Calculated properties

DFT-r2SCAN predicts that a Zn atom (bonded to 4 O; 3.59 Å from the defect) at interstitial H (charge +1; as a hydroxyl; nearest metals Zn at 2.4 Å, In at 2.7 Å, Zn at 2.9 Å, Ga at 3.0 Å and Zn at 3.0 Å) in amorphous InGaZnO4 (cooled at 3 K/ps) (remark: such values missed their lab check; a learned potential made the glass; includes a lasting rearrangement of the glass) has a C_Q(⁶⁷Zn) of 25.8 MHz and a quadrupolar asymmetry parameter ηQ of 0.86.